crystal, symmetry, system, method, result
trigonal Cr2InScO8, P-3m1, -, DFT-PBEsol, lattice constant a 5.560 Å; lattice constant c 7.091 Å; density 3.427 g/cm³; mean distance to the nearest neighbour 1.772 Å
rhombohedral Cu2LuLaO6, R32, external pressure of 12 GPa, DFT-r2SCAN, lattice constant a 5.355 Å; lattice constant c 12.56 Å; density 8.574 g/cm³; mean distance to the nearest neighbour 1.983 Å; shortest distance from Cu to its first shell of neighbours 1.897 Å; longest distance from Cu to its first shell of neighbours 1.922 Å